Simulation summary

[PBEsol] triclinic Ga4Se3S5 (space group P1, No. 1): calculated band gap = 0.92 eV
[evGW0@r²SCAN] monoclinic Sr5BaSSe3Te2 (space group Cm, No. 8): calculated band gap = 3.21 eV
[HSE06] RuCu2Al4 (space group I4/mmm): calculated band gap = 0.00 eV
[HISS] trigonal WHfSe2Te2 (space group P3m1, No. 156): calculated band gap = 0.00 eV